[r²SCAN] Hf [P6_3/mmc, #194], vacancy-mediated migration of In, on the Hf sublattice, in a pair with one Hf vacancy: local magnetic moment on In in the most stable configuration = 0 μ_B, relaxation volume in the lowest-energy state = -9.2 Å³, d_min(In-Hf) in the lowest-energy configuration = 3.10 Å